r2SCAN ΔSCF predicts that a Ga atom (neighbours O at 1.80, 1.81 and 1.88 Å; H at 1.61 Å; nearest metal Ga at 3.01 Å; 1.61 Å from the defect) at an O vacancy holding one H (charge +1; as H on metal; the missing O was bonded to 2 In and 1 Ga; nearest metals Ga at 1.8 Å, In at 2.0 Å, In at 2.4 Å, Zn at 3.2 Å and Zn at 3.3 Å) in a-InGaZnO<sub>4</sub> model prepared by cooling at 3 K/ps (remark: not checked against measurements; a learned potential made the glass; without the cell's charged background, about 0.2 eV higher per unit of positive charge) has a Ga 2p core-level shift (CLS) from the mean Ga binding energy in the pristine film of 0.45 eV. r2SCAN ΔSCF gives As at the O position in beta-gallia (charge -1, on the O site with 3 Ga at 1.84 to 1.94 Å, atom: Ga with 3 O at 1.85 to 1.87 Å and 1 As at 2.25 Å, 2.2 Å from the defect) (remark: such values missed their lab check, which had only other elements) a Ga 2p binding energy shift with respect to the corresponding site in the pristine bulk of -0.72 eV, a Ga 2p XPS chemical shift vs. the mean of all gallium sites in the defect-free crystal of -0.67 eV, an initial-state contribution to the Ga 2p core-level shift relative to the same site in the perfect crystal of -0.25 eV and a final-state term of the Ga 2p CLS (referenced to the equivalent site in the defect-free bulk) of -0.47 eV.